* Ti2MnGa [P4/mmm]: r2SCAN meta-GGA shear modulus 42.7 GPa, Young's modulus 113 GPa, Poisson ratio 0.32, density 5.85 g/cm³, hydrostatic bulk modulus 103 GPa, universal anisotropy index 7.1
* anti-Th3P4-type Nd4Sb3: r²SCAN+rVV10 shear modulus 33.0 GPa, Young's modulus 84.9 GPa, Poisson ratio 0.29, density 7.39 g/cm³, hydrostatic bulk modulus 66.6 GPa, universal anisotropy index 0.31
* CuTeSe [P2_13, no. 198]: r2SCAN meta-GGA shear modulus 23.0 GPa, Young's modulus 61.3 GPa, Poisson ratio 0.34, density 6.87 g/cm³, hydrostatic bulk modulus 62.1 GPa, universal anisotropy index 0.54
* Hf3NiRh2InAl2 [Amm2, no. 38]: r2SCAN meta-GGA shear modulus 62.5 GPa, Young's modulus 166 GPa, Poisson ratio 0.32, density 10.6 g/cm³, hydrostatic bulk modulus 157 GPa, universal anisotropy index 1.8
* Sr2RhZn3 [Pmm2]: r2SCAN meta-GGA shear modulus 21.7 GPa, Young's modulus 56.4 GPa, Poisson ratio 0.30, density 5.44 g/cm³, hydrostatic bulk modulus 45.2 GPa, universal anisotropy index 0.18
* LaIrGeO [P4/nmm, no. 129]: r2SCAN meta-GGA shear modulus 49.0 GPa, Young's modulus 127 GPa, Poisson ratio 0.29, density 9.43 g/cm³, hydrostatic bulk modulus 94.2 GPa, universal anisotropy index 0.88
* AgRhF5 [C2/c, no. 15]: r2SCAN meta-GGA shear modulus 12.3 GPa, Young's modulus 33.0 GPa, Poisson ratio 0.34, density 5.20 g/cm³, hydrostatic bulk modulus 31.5 GPa, universal anisotropy index 8.7
* ordered Cd0.5Zn0.5O [P3m1, no. 156]: r2SCAN meta-GGA shear modulus 25.1 GPa, Young's modulus 70.3 GPa, Poisson ratio 0.40, density 6.26 g/cm³, hydrostatic bulk modulus 118 GPa, universal anisotropy index 0.56
* ordered Sb2Se1.5S1.5 [P2_1/m, no. 11]: r²SCAN+rVV10 shear modulus 14.3 GPa, Young's modulus 36.4 GPa, Poisson ratio 0.28, density 5.16 g/cm³, hydrostatic bulk modulus 24.1 GPa, universal anisotropy index 2.4
* NbPt2Cu [Pmmn]: r2SCAN meta-GGA shear modulus 86.9 GPa, Young's modulus 233 GPa, Poisson ratio 0.34, density 15.3 g/cm³, hydrostatic bulk modulus 241 GPa, universal anisotropy index 0.48
* TaPdPt2 [Pmmn, no. 59]: r2SCAN meta-GGA shear modulus 96.8 GPa, Young's modulus 259 GPa, Poisson ratio 0.34, density 18.2 g/cm³, hydrostatic bulk modulus 267 GPa, universal anisotropy index 0.43
* RbCO3 [C2/c]: r2SCAN meta-GGA shear modulus 8.8 GPa, Young's modulus 23.9 GPa, Poisson ratio 0.35, density 3.13 g/cm³, hydrostatic bulk modulus 24.7 GPa, universal anisotropy index 3.2